Computed values

- (010) MnFe2Co8Ni surface (Cmm2, #35), 5.2 Å thin film: MEAM (force field) γ_surf 2.16 J/m2
- Pd4Te (P-421c), (001) surface, 11.5 Å film: hybrid DFT (HSE06) (remark: doubtful: it includes the strain energy of another functional's geometry) γ_surf 1.19 J/m2
- Sc6Zr2Ag (P-62m), (10-10) surface, 7.3 Å film: WC (remark: doubtful: it includes the strain energy of another functional's geometry) γ_surf 1.70 J/m2
- (100) Be4B surface (P4/nmm, #129), 8.3 Å thin film: r2SCAN+D3(BJ) γ_surf 2.54 J/m2
- (10-10) Cd5ZnS2Se4 surface (P31m, #157), 6.3 Å thin film: MACE-MPA-0 (machine-learned potential) γ_surf 0.30 J/m2
- (100) NiAl2 surface (Immm, #71), 7.8 Å thin film: DFT (r2SCAN) (remark: doubtful: it includes the strain energy of another functional's geometry) γ_surf 1.61 J/m2
- (100) Hf2Ni2Zn3 surface (C2/m, #12), 4.1 Å thin film: DFT (LDA) (remark: doubtful: it includes the strain energy of another functional's geometry) γ_surf 2.53 J/m2
- (110) V3Mo2Rh surface (P4/mmm, #123), 4.3 Å thin film: HSE12 (remark: doubtful: it includes the strain energy of another functional's geometry) γ_surf 2.83 J/m2